HSE06 predicts that the point defect Alᵢ in cubic diamond (carbon) (Δμi = 0 for all elements, relative to the elemental phases) (remark: a lower state may be missing; not checked against measurements) has a defect formation energy at the valence band maximum (q = +3) of 13.51 eV, a defect formation energy at the valence band maximum (q = +2) of 14.15 eV, a defect formation energy at the valence band maximum (q = +1) of 15.73 eV and a defect formation energy at the valence band maximum (q = 0) of 17.70 eV.